Calculated properties

With LAK on r²SCAN geometries, we obtain for an O atom (bonded to 2 In and 2 Ga at 1.86 to 2.55 Å) in indium gallium oxide (amorphous, 1 In per 2 Ga) (no defects, quench #8) (remark: such values missed their lab check; a learned potential made the glass) an electric quadrupole coupling constant C_Q of the O-17 nucleus of 3.84 MHz.

Calculations on an O atom (bonded to 3 In at 2.06 to 2.14 Å) in amorphous In-Ga-Zn oxide (In:Ga:Zn = 10:1:1) (defect-free, quenched sample 7) with r²SCAN with semicore states (remark: such values missed their lab check; a learned potential made the glass) yield an electric quadrupole coupling constant C_Q of the O-17 nucleus of -3.80 MHz.

Calculations on an O atom (bonded to 4 In; 2.74 Å from the defect) at interstitial H (charge -1; as a hydroxyl; nearest metals In at 2.6 Å, In at 2.7 Å, In at 2.7 Å, In at 2.7 Å and In at 2.9 Å) in amorphous In2O3 with LAK on r²SCAN geometries (remark: such values missed their lab check; a learned potential made the glass; it may ionize in a larger cell; metals trap two of the electrons, and in HSE06 such forms are almost never as stable as charge +1) yield an electric quadrupole coupling constant C_Q of the O-17 nucleus of 2.36 MHz.

Calculations on an O atom (bonded to 3 In and 1 Zn; to 2 In and 1 Zn without the defect; 3.84 Å from the defect) at an O vacancy (charge 0; the missing O was bonded to 4 In; nearest metals In at 1.7 Å, In at 2.4 Å, In at 2.5 Å, In at 2.8 Å and Zn at 3.7 Å) in amorphous In-Zn oxide (In:Zn = 2:1) with HSE06 on r²SCAN geometries (remark: such values missed their lab check; a learned potential made the glass; includes a lasting rearrangement of the glass) yield an electric quadrupole coupling constant C_Q of the O-17 nucleus of -2.46 MHz.

Calculations on an O atom (bonded to 3 Ga; 3.48 Å from the defect) at an O vacancy (charge +2; the missing O was bonded to 3 Ga; nearest metals Ga at 2.0 Å, Ga at 2.1 Å, Ga at 2.7 Å, Ga at 2.9 Å and Ga at 3.3 Å) in amorphous Ga-Zn oxide (Ga:Zn = 5:1) with HSE06 on r²SCAN geometries (remark: such values missed their lab check; a learned potential made the glass; includes a lasting rearrangement of the glass) yield an electric quadrupole coupling constant C_Q of the O-17 nucleus of 4.02 MHz.

With HSE06 on r²SCAN geometries, we obtain for an O atom (bonded to 1 In, 1 Ga and 1 Zn; 3.87 Å from the defect) at interstitial H (charge -1; as a hydroxyl; nearest metals Zn at 2.5 Å, Zn at 2.6 Å, In at 2.8 Å, Ga at 2.9 Å and Zn at 3.1 Å) in a-InGaZnO4 (low density, 5.24 g/cc) (remark: such values missed their lab check; a learned potential made the glass; the structure isn't a minimum in HSE06; metals trap two of the electrons, and in HSE06 such forms are almost never as stable as charge +1) an electric quadrupole coupling constant C_Q of the O-17 nucleus of 4.22 MHz.

With HSE06 on r²SCAN geometries, we obtain for an O atom (bonded to 1 In and 3 Zn; 3.75 Å from the defect) at interstitial H (charge -1; as a hydroxyl; nearest metals Zn at 2.3 Å, Zn at 2.3 Å, Zn at 2.6 Å, In at 2.6 Å and In at 2.6 Å) in indium zinc oxide (amorphous, 1 In per 5 Zn) (remark: such values missed their lab check; a learned potential made the glass; metals trap two of the electrons, and in HSE06 such forms are almost never as stable as charge +1) an electric quadrupole coupling constant C_Q of the O-17 nucleus of 1.85 MHz.

With r²SCAN with semicore states, we obtain for an O atom (bonded to 2 Ga and 1 Zn at 1.83 to 1.99 Å) (the higher in coupling of 2 such) in gallium zinc oxide (amorphous, 2 Ga per 1 Zn) (no defects, quench #4) (remark: such values missed their lab check; a learned potential made the glass) an electric quadrupole coupling constant C_Q of the O-17 nucleus of 5.60 MHz.

With HSE06 on r²SCAN geometries, we obtain for an O atom (of a hydroxyl; neighbours In at 2.07 Å (which has 6 O), In at 2.17 Å (5 O); H at 0.979 Å; 0.98 Å from the defect) at interstitial H (charge +1; as a hydroxyl; nearest metals In at 2.5 Å, In at 2.5 Å, In at 2.7 Å, Zn at 3.0 Å and In at 3.3 Å) in amorphous multicomponent oxide with In, Ga and Zn cations in a mole ratio of 2:1:2 (remark: such values missed their lab check; a learned potential made the glass) an electric quadrupole coupling constant C_Q of the O-17 nucleus of -5.52 MHz and an electric field gradient asymmetry parameter of 0.64.

Calculations on an O atom (bonded to 1 In, 1 Ga and 1 Zn; 3.00 Å from the defect) at an O vacancy (charge +2; the missing O was bonded to 1 In, 1 Ga and 1 Zn; nearest metals In at 2.2 Å, Ga at 2.3 Å, Zn at 2.4 Å, Zn at 3.2 Å and Zn at 3.3 Å) in amorphous multicomponent oxide with In, Ga and Zn cations in a mole ratio of 1:1:2 with HSE06 on r²SCAN geometries (remark: such values missed their lab check; a learned potential made the glass) yield an electric quadrupole coupling constant C_Q of the O-17 nucleus of 6.12 MHz.

With r2SCAN meta-GGA, we obtain for an O atom (bonded to 1 In and 3 Zn; 3.65 Å from the defect) at interstitial H (charge -1; as a hydroxyl; nearest metals Zn at 2.5 Å, Zn at 2.5 Å, In at 2.7 Å, In at 2.9 Å and Zn at 3.0 Å) in indium zinc oxide (amorphous, 1 In per 2 Zn) (remark: such values missed their lab check; a learned potential made the glass; it may ionize in a larger cell; metals trap two of the electrons, and in HSE06 such forms are almost never as stable as charge +1; includes a lasting rearrangement of the glass; the sign means little, as η is near 1) an electric quadrupole coupling constant C_Q of the O-17 nucleus of 1.61 MHz and an electric field gradient asymmetry parameter of 0.91.

With HSE06 on r²SCAN geometries, we obtain for an O atom (bonded to 2 In and 1 Ga; to 3 In and 1 Ga without the defect; 1.62 Å from the defect) at interstitial H (charge +1; as a hydroxyl; nearest metals In at 2.5 Å, Ga at 2.5 Å, In at 2.6 Å, In at 2.7 Å and Zn at 2.8 Å) in amorphous multicomponent oxide with In, Ga and Zn cations in a mole ratio of 3:1:2 (remark: such values missed their lab check; a learned potential made the glass) an electric quadrupole coupling constant C_Q of the O-17 nucleus of 2.84 MHz.

Calculations on an O atom (bonded to 3 In; 3.62 Å from the defect) at interstitial H (charge -1; as a hydroxyl; nearest metals In at 2.6 Å, Ga at 2.7 Å, In at 2.8 Å, Ga at 2.8 Å and In at 2.8 Å) in amorphous multicomponent oxide with In, Ga and Zn cations in a mole ratio of 2:2:1 with r2SCAN meta-GGA (remark: such values missed their lab check; a learned potential made the glass; metals trap two of the electrons, and in HSE06 such forms are almost never as stable as charge +1; includes a lasting rearrangement of the glass) yield an electric quadrupole coupling constant C_Q of the O-17 nucleus of 5.25 MHz and an electric field gradient asymmetry parameter of 0.18.

Calculations on an O atom (bonded to 1 Ga and 3 Zn; 3.50 Å from the defect) at interstitial H (charge -1; as a hydroxyl; nearest metals Zn at 2.2 Å, Zn at 2.3 Å, Zn at 2.3 Å, Zn at 2.4 Å and Zn at 2.5 Å) in gallium zinc oxide (amorphous, 1 Ga per 5 Zn) with r2SCAN meta-GGA (remark: such values missed their lab check; a learned potential made the glass; it may ionize in a larger cell; metals trap two of the electrons, and in HSE06 such forms are almost never as stable as charge +1) yield an electric quadrupole coupling constant C_Q of the O-17 nucleus of -2.45 MHz and an electric field gradient asymmetry parameter of 0.69.

With LAK on r²SCAN geometries, we obtain for an O atom (bonded to 2 In and 1 Ga; 3.83 Å from the defect) at interstitial H (charge -1; as H on metal; nearest metals Ga at 1.8 Å, In at 1.9 Å, In at 3.0 Å, In at 3.6 Å and In at 3.7 Å) in indium gallium oxide (amorphous, 1 In per 1 Ga) (remark: such values missed their lab check; a learned potential made the glass; usually not the lowest form at this charge; includes a lasting rearrangement of the glass) an electric quadrupole coupling constant C_Q of the O-17 nucleus of -2.38 MHz.

With r2SCAN meta-GGA, we obtain for an O atom (bonded to 3 Ga; to 3 Ga and 1 Zn without the defect; 1.65 Å from the defect) at interstitial H (charge -1; as a hydroxyl; nearest metals Ga at 2.3 Å, Ga at 2.5 Å, Ga at 2.5 Å, Ga at 2.6 Å and Ga at 2.7 Å) in amorphous multicomponent oxide with In, Ga and Zn cations in a mole ratio of 1:4:1 (remark: such values missed their lab check; a learned potential made the glass; it may ionize in a larger cell; metals trap two of the electrons, and in HSE06 such forms are almost never as stable as charge +1) an electric quadrupole coupling constant C_Q of the O-17 nucleus of 3.87 MHz and an electric field gradient asymmetry parameter of 0.57.

Calculations on an O atom (bonded to 2 Ga and 1 Zn; 3.32 Å from the defect) at an O vacancy holding two H (charge +2; as one H on metal and a hydroxyl; the missing O was bonded to 4 Zn; nearest metals Zn at 1.8 Å, Zn at 1.9 Å, Zn at 2.1 Å, Zn at 2.4 Å and Zn at 3.4 Å) in gallium zinc oxide (amorphous, 1 Ga per 2 Zn) with LAK on r²SCAN geometries (remark: such values missed their lab check; a learned potential made the glass) yield an electric quadrupole coupling constant C_Q of the O-17 nucleus of 4.13 MHz.

Calculations on an O atom (bonded to 2 Ga and 1 Zn at 1.80 to 1.93 Å) in amorphous In-Ga-Zn oxide (In:Ga:Zn = 2:3:1) (defect-free, quenched sample 5) with LAK on r²SCAN geometries (remark: such values missed their lab check; a learned potential made the glass) yield an electric quadrupole coupling constant C_Q of the O-17 nucleus of 5.05 MHz.

With r2SCAN meta-GGA, we obtain for an O atom (neighbours Ga at 1.85 Å (which has 4 O), Ga at 1.86 Å (4 O), Zn at 2.00 Å (4 O); 3.36 Å from the defect) at an O vacancy (charge +2; the missing O was bonded to 2 Ga and 1 Zn; nearest metals Zn at 2.1 Å, Ga at 2.3 Å, Ga at 2.9 Å, Ga at 3.0 Å and Zn at 3.7 Å) in amorphous In-Ga-Zn oxide (In:Ga:Zn = 1:2:1) (remark: such values missed their lab check; a learned potential made the glass) an electric quadrupole coupling constant C_Q of the O-17 nucleus of -2.89 MHz and an electric field gradient asymmetry parameter of 0.77.

With LAK on r²SCAN geometries, we obtain for an O atom (bonded to 2 In and 1 Ga at 1.87 to 2.16 Å) (the lower in coupling of 2 such) in amorphous multicomponent oxide with In, Ga and Zn cations in a mole ratio of 3:1:1 (no defects, quench #6) (remark: such values missed their lab check; a learned potential made the glass) an electric quadrupole coupling constant C_Q of the O-17 nucleus of 2.48 MHz.

With LAK on r²SCAN geometries, we obtain for an O atom (bonded to 2 In and 2 Zn; 2.94 Å from the defect) at interstitial H (charge -1; as H on metal; nearest metals Zn at 1.6 Å, In at 2.6 Å, Zn at 2.7 Å, Ga at 3.1 Å and Zn at 3.1 Å) in amorphous multicomponent oxide with In, Ga and Zn cations in a mole ratio of 5:1:6 (remark: such values missed their lab check; a learned potential made the glass; usually not the lowest form at this charge; includes a lasting rearrangement of the glass) an electric quadrupole coupling constant C_Q of the O-17 nucleus of 2.64 MHz.

With r2SCAN meta-GGA, we obtain for an O atom (bonded to 1 In and 3 Zn; 3.55 Å from the defect) at an O vacancy with one H 2.5 Å away (charge -1; as H on metal; the missing O was bonded to 1 In and 3 Zn; the metals nearest to the vacant site are Zn at 1.5 Å, Zn at 1.7 Å, In at 2.1 Å, Zn at 2.1 Å and Zn at 3.1 Å) in indium zinc oxide (amorphous, 1 In per 3 Zn) (remark: such values missed their lab check; a learned potential made the glass; it may ionize in a larger cell; metals trap two of the electrons, and in HSE06 such forms are almost never as stable as charge +1) an electric quadrupole coupling constant C_Q of the O-17 nucleus of 3.48 MHz and an electric field gradient asymmetry parameter of 0.72.

With HSE06 on r²SCAN geometries, we obtain for an O atom (bonded to 1 Ga and 3 Zn; to 1 Ga and 2 Zn without the defect; 3.46 Å from the defect) at interstitial H (charge -1; as a hydroxyl; nearest metals Zn at 2.6 Å, Zn at 2.7 Å, Zn at 2.9 Å, Ga at 3.0 Å and In at 3.2 Å) in amorphous multicomponent oxide with In, Ga and Zn cations in a mole ratio of 1:3:6 (remark: such values missed their lab check; a learned potential made the glass; it may ionize in a larger cell; metals trap two of the electrons, and in HSE06 such forms are almost never as stable as charge +1) an electric quadrupole coupling constant C_Q of the O-17 nucleus of 3.79 MHz.

Calculations on an O atom (bonded to 2 In and 1 Ga at 1.83 to 2.20 Å) in amorphous multicomponent oxide with In, Ga and Zn cations in a mole ratio of 3:2:1 (no defects, quench #8) with LAK on r²SCAN geometries (remark: such values missed their lab check; a learned potential made the glass) yield an electric quadrupole coupling constant C_Q of the O-17 nucleus of 4.18 MHz.